Simulation summary

PBEsol run on Lu4ZrTi3O14 (No. 166) finished: strong optical absorption onset E_onset at 10 μm⁻¹ = 3.159 eV, reflectance at 589 nm = 18.71 %, 589 nm refractive index = 2.524, optical extinction coefficient at a wavelength of 589 nm = 0.000, 193 nm refractive index = 2.838, optical extinction coefficient at a wavelength of 193 nm = 1.044
PET-OMat-S (machine-learned potential) run on Cu8Si (No. 139) (remark: without LO-TO splitting) finished: highest Γ-point phonon frequency = 259 cm^-1
PBEsol run on Mg2TaPt3 (No. 123) finished: B_0 = 162 GPa
HSE06 run on Zr3Ti3NiSb2 (No. 157), vanadium substitutional on Ti, 1 in 9 finished: ΔE_sub = 0.57 eV
r2SCAN run on WCo3 (I4/mmm), Ru substituting for Co (site 3 of 3), 1 in 24 finished: density of electronic states g(E) within roughly 0.4 eV on either side of the Fermi level = 0.663 states/eV per atom, near-E_F spin polarization = -17.62 %, total spin moment per cell = 12.65 μ_B, largest on-site spin moment = 1.277 μ_B
PBEsol run on ZrNb3C3 (No. 160), Ti substitutional on Zr, 1 in 4 finished: ΔE_sub = -0.11 eV
HSE06 run on BaAg2 (11-20) surface (No. 191), 9.6 Å film (remark: doubtful: it includes the strain energy of another functional's geometry) finished: surface energy per unit area = 0.58 J m⁻²
HSE06 run on AuSn2Sb (R-3m), (10-10) surface, 7.3 Å film finished: electron work function = 4.33 eV
PBEsol+SOC run on YNpSb2 (110) surface (No. 123), 6.1 Å film finished: surface energy per unit area = 0.71 J m⁻²
PET-OMat-S (machine-learned potential) run on Ag3Cu (No. 187), Zn substitutional on Cu, 1 in 9 finished: ΔE_sub = -0.52 eV
LDA run on GeSi7 (P2/c), neutral Si vacancy (site 4 of 4), 32-atom cell, Si-rich (remark: doubtful: it includes the strain energy of another functional's geometry) finished: formation energy = 3.97 eV
r2SCAN run on NbVO5 (No. 31), Hf substitutional on Nb, 12.5% Hf finished: a = 3.716 Å, unit-cell edge length b = 3.980 Å, c lattice constant = 12.41 Å, mean dopant–neighbour distance over the 6 closest atoms = 2.066 Å, relative change in volume per atom = -0.010 %
r2SCAN run on La4Zn3Ga (11-20) surface (No. 166), 13.1 Å film (remark: doubtful: the cell's symmetry or starting geometry may have kept it from a lower structure) finished: electron work function = 3.10 eV
HLE17 run on AgAuAl2O4 (No. 12) finished: calculated energy gap = 1.62 eV
HSE06 run on CsRbPdSe2 (010) surface (No. 44), 7.6 Å film finished: calculated energy gap = 2.07 eV
HSE06 run on Hf4MoPd (No. 123) finished: calculated energy gap = 0.00 eV